Simulation summary

Within hybrid DFT (HSE06), Li$_{2}$CuPO$_{4}$ [P3$_{2}$21, trigonal] is found to have a calculated VBM–CBM gap of 4.13 eV.
Er6PtCl10 [#2] (start: r²SCAN) was studied in GW (G0W0 from r2SCAN) (remark: 4f levels left out), where its calculated VBM–CBM gap equals 1.60 eV.
Mg$_{23}$ON$_{15}$H [P1, triclinic] was studied in r2SCANh, where its calculated VBM–CBM gap equals 2.12 eV.
Cs$_{20}$BiAs$_{3}$S$_{16}$F$_{8}$ [Cm, monoclinic] was studied in HSEsol, where its calculated VBM–CBM gap equals 2.76 eV.
Cr5Si2O12 [P-1] was studied in r2SCAN+U+rVV10, where its calculated VBM–CBM gap equals 0.95 eV.
Se4N4 [C2/c] was studied in hybrid DFT (HSE06), where its calculated VBM–CBM gap equals 2.73 eV.
Cs5Na6Sc36In27Te74 [R3] was studied in r2SCAN+rVV10, where its calculated VBM–CBM gap equals 0.00 eV.
Within hybrid DFT (HSE06), Ba$_{2}$Cd$_{3}$O$_{5}$ [C2/m, monoclinic] is found to have a calculated VBM–CBM gap of 1.79 eV.
Na6SbP [I41/amd] was studied in hybrid DFT (HSE06), where its calculated VBM–CBM gap equals 1.23 eV.
Within DFT (r2SCAN), La$_{7}$Rh$_{6}$ [P6$_{3}$/m, hexagonal] is found to have a calculated VBM–CBM gap of 0.00 eV.
ZnUO$_{4}$ [Pbcn, orthorhombic] was studied in DD-r2SCANH with spin-orbit coupling, where its calculated VBM–CBM gap equals 3.30 eV.
Bi$_{6}$IrO$_{12}$ [R$\bar{3}$, rhombohedral] was studied in hybrid DFT (HSE06), where its calculated VBM–CBM gap equals 1.48 eV.
Within hybrid DFT (HSE06), Sr7Mg2Sb2Te6 [P-3m1] is found to have a calculated VBM–CBM gap of 1.90 eV.
Within hybrid DFT (HSE06), Cu$_{2}$Nb$_{2}$Se$_{3}$S [P2$_{1}$2$_{1}$2$_{1}$, orthorhombic] is found to have a calculated VBM–CBM gap of 0.30 eV.
Within hybrid DFT (HSE06), Pd7Se2 [P21/c] is found to have a calculated VBM–CBM gap of 0.00 eV.
Ba$_{3}$(O$_{2}$)$_{7}$ [C2/m, monoclinic] was studied in r2SCAN+rVV10, where its calculated VBM–CBM gap equals 0.68 eV.